First-principles data

DFT (r2SCAN) predicts that copper germanium sulfide (Cu<sub>2</sub>GeS<sub>3</sub>) in Cmc2<sub>1</sub> has a rms displacement at 298 K (S, a) of 0.090 Å, a rms displacement at 298 K (S, b) of 0.090 Å and a rms displacement at 298 K (S, c) of 0.091 Å.
r²SCAN+rVV10 gives Tb<sub>7</sub>MnBr<sub>12</sub> in R-3 a rms displacement at 298 K (Tb, c) of 0.120 Å, a rms displacement at 298 K (Tb, perpendicular to c) of 0.110 Å, a rms displacement at 298 K (Mn, c) of 0.111 Å, a rms displacement at 298 K (Mn, perpendicular to c) of 0.097 Å, a rms displacement at 298 K (Br, c) of 0.145 Å and a rms displacement at 298 K (Br, perpendicular to c) of 0.145 Å.
r²SCAN+U gives InV(PO<sub>4</sub>)<sub>2</sub> in C2/m a rms displacement at 298 K (In, a) of 0.073 Å, a rms displacement at 298 K (In, b) of 0.085 Å, a rms displacement at 298 K (In, c) of 0.061 Å, a rms displacement at 298 K (V, a) of 0.066 Å, a rms displacement at 298 K (V, b) of 0.070 Å and a rms displacement at 298 K (V, c) of 0.059 Å.
DFT (r2SCAN) predicts that BaSr<sub>2</sub>Si<sub>3</sub>O<sub>9</sub> in P-1 has a rms displacement at 298 K (Ba, a) of 0.113 Å, a rms displacement at 298 K (Ba, b) of 0.129 Å, a rms displacement at 298 K (Ba, c) of 0.083 Å, a rms displacement at 298 K (Sr, a) of 0.090 Å, a rms displacement at 298 K (Sr, b) of 0.091 Å and a rms displacement at 298 K (Sr, c) of 0.087 Å.
DFT (r2SCAN) predicts that BaLa<sub>2</sub>ZnO<sub>5</sub> in I4/mcm has a rms displacement at 298 K (O, c) of 0.094 Å and a rms displacement at 298 K (O, perpendicular to c) of 0.104 Å.
r²SCAN+U predicts that CaV<sub>2</sub>O<sub>4</sub> in P2<sub>1</sub>/c has a rms displacement at 298 K (Ca, a) of 0.063 Å, a rms displacement at 298 K (Ca, b) of 0.073 Å, a rms displacement at 298 K (Ca, c) of 0.070 Å, a rms displacement at 298 K (V, a) of 0.057 Å, a rms displacement at 298 K (V, b) of 0.055 Å and a rms displacement at 298 K (V, c) of 0.058 Å.
DFT (r2SCAN) predicts that BaAl4O7 in C2/c has a rms displacement at 298 K (Ba, a) of 0.105 Å, a rms displacement at 298 K (Ba, b) of 0.080 Å, a rms displacement at 298 K (Ba, c) of 0.095 Å, a rms displacement at 298 K (Al, a) of 0.073 Å, a rms displacement at 298 K (Al, b) of 0.071 Å and a rms displacement at 298 K (Al, c) of 0.067 Å.
r²SCAN+rVV10 predicts that zinc indium selenide (ZnIn<sub>2</sub>Se<sub>4</sub>) in P-42m has a rms displacement at 298 K (Zn, c) of 0.117 Å, a rms displacement at 298 K (Zn, perpendicular to c) of 0.129 Å, a rms displacement at 298 K (In, c) of 0.119 Å, a rms displacement at 298 K (In, perpendicular to c) of 0.111 Å, a rms displacement at 298 K (Se, c) of 0.110 Å and a rms displacement at 298 K (Se, perpendicular to c) of 0.115 Å.